Crystal & Symmetry & System & Method & Remark & Result \\
\hline
Co$_{4}$NiCu$_{2}$ & R3m, rhombohedral & (11$\bar{2}$0)-oriented surface, d$_{slab}$ = 6.1 Å & DFT (r2SCAN) & - & ⟨d$_{NN}$⟩ 2.368 Å; film thickness measured between the outermost atomic centers 4.917 Å; shortest interatomic distance 2.322 Å \\
ordered Cd$_{0.6}$Hg$_{0.4}$Se$_{0.8}$Te$_{0.2}$ & P1, triclinic & Al$_{\mathrm{Hg}}$ (next to 2 Se and 2 Te), 1 in every 6 substituted & r2SCAN+D3(BJ) & doubtful: it includes the strain energy of another functional's geometry & substitutional energy -0.66 eV \\
Ca$_{2}$PdAu & Fm$\bar{3}$m, cubic & (110)-oriented surface, d$_{slab}$ = 5.0 Å & DFT (PBEsol) & doubtful & electronic DOS in a window of about ±0.2 eV centered on the Fermi energy 0.462 states/eV per atom \\
Zr$_{2}$NbSi$_{2}$ & P4/mbm, tetragonal & V$_{\mathrm{Zr}}^{0}$, 30-atom host supercell & r2SCAN+D3(BJ)-ATM & - & electronic DOS in a window of about ±0.4 eV centered on the Fermi energy 0.519 states/eV per atom \\
ZrNi$_{12}$ & C2/m, monoclinic & Au$_{\mathrm{Ni}}$ (12-fold site), 1 in every 24 substituted & PBEsol+DMFT & - & maximum long-time d-shell magnetic moment in the paramagnetic phase 0.309 μB; largest instantaneous d-shell magnetic moment 1.035 μB \\
V$_{2}$CGe & R3m, rhombohedral & - & SevenNet-l3i5 (machine-learned potential) & - & C$_{44}$ 38.96 GPa; Poisson's ratio (Hill) 0.361; longitudinal sound speed in the polycrystalline material 5.819 km s⁻¹; transverse sound velocity v$_{t}$ of the polycrystalline aggregate 2.713 km s⁻¹; Debye temperature from elastic wave velocities 397.8 K \\
Mg$_{2}$YAs$_{2}$ & - & film, in (11$\bar{2}$0) orientation,, ~11 Å thick, indexed on the ordered crystal's axes, outermost Mg replaced by Cd & DFT (PBEsol) & - & theoretical energy gap 0.00 eV \\
ordered Mg$_{1.5}$Zn$_{1.5}$La & R3m, rhombohedral & V$_{\mathrm{Zn}}^{0}$ (site 1 of 3), 32-atom host supercell & DFT (r2SCAN) & - & average outward movement of the atoms coordinating the defect site -0.001 Å; greatest distance moved by any host atom 0.089 Å \\